Calculated properties

compound  space group  system  theory  N(E) within ~0.2 eV of EF [states/eV per atom]  ΔE vs. the undeformed cell [meV/atom]  σ_uniaxial (tensile > 0) [GPa]
V3Ni2  I4/mmm, tetragonal  +2% axial strain in the [001] direction  BLYP  1.012  3.729  4.801